Ca2SbCl in P3m1 | PET-MAD-S 1.6 (machine-learned potential) (remark: without LO-TO splitting) | top optical phonon 239 cm-1
zirconium trialuminide (ZrAl3), (100) slab, about 8 Å thick, with Ir for the outermost Al | DFT (LDA) | density of states within about 0.2 eV of the Fermi level 0.715 states/eV per atom
In4Se3S in P3m1 | PBE+D3(BJ) | lattice constant a 3.999 Å | lattice constant c 16.48 Å
BeGeAs2 in P3m1 | DFT-PBEsol | lowest optical phonon at the zone centre (negative if imaginary) 62.85 cm⁻¹